Calculated properties

bcc-Mo Σ5 (001) twist grain boundary containing Al, 1.01 at/nm² of solute; PBEsol (remark: the same calculation in r2SCAN missed its lab check); most negative segregation energy among the sites, from the most stable site in bulk Mo (negative = attractive) -0.21 eV